Calculated properties

With PBEsol+U, we obtain for BiCrF6 (R-3) a magnetic moment of 0.38 μB per atom.
Calculations on Ti2AlCu (P4/mmm) (same cell size and shape as Ti2AlAg) with HSE12 yield a magnetic moment of 0.51 μB per atom.
Calculations on CoNiAgIr (Pmm2) (on the lattice of CoNiAgCu) with optB88-vdW yield a magnetic moment of 0.61 μB per atom.
With AM05, we obtain for CaMo2O4 (I41/amd) (ε = +3.6% along [100], all other strain components zero) a magnetic moment of 0.00 μB per atom.
Calculations on Ni2PtMn (P4/mmm) (same cell size and shape as Ni2PtPd) with GGA-PBEsol yield a magnetic moment of 1.21 μB per atom.
With HSEsol, we obtain for NbAgCo4 (F-43m) (same cell size and shape as NbAgCu4) a magnetic moment of 1.05 μB per atom.
With r²SCAN+SOC, we obtain for SrMn2H6 (P6/mmm) a magnetic moment of 0.80 μB per atom.
Calculations on Pt3Ni2 (C2/m) (same cell size and shape as Rh3Ni2) with r²SCAN yield a magnetic moment of 0.55 μB per atom.